| Crystal | Case | Functional | Remark | Vertical ionization energy [eV] |
|---|---|---|---|---|
| gaseous Cr(C2H4)(CO)4 | name: tetracarbonyl(ethylene)chromium | B2GP-PLYP-D3(BJ)//ωB97X-D3(BJ) | not checked against measurements; this method's vertical and adiabatic electronic energies are in an impossible order, so at least one is poor | 8.62 |